a-InGaZnO4 cooled at a rate of 3 × 10¹² K/s, O atom (bonded to 1 In, 1 Ga and 1 Zn; 3.04 Å from the defect) at an O vacancy (charge 0; the missing O was bonded to 2 Ga and 1 Zn; nearest metals Ga at 1.4 Å, Zn at 1.4 Å, Ga at 2.1 Å, Zn at 3.5 Å and Zn at 3.6 Å)
functional: r²SCAN
remark: not checked against measurements; a learned potential made the glass; with the core hole its sign may differ
O 1s XPS binding energy shift (initial-state approximation) referenced to the mean of all O sites in the defect-free film: -0.56 eV
initial-state contribution to the O 1s binding energy shift, referenced to the same atom with no defect present: -0.33 eV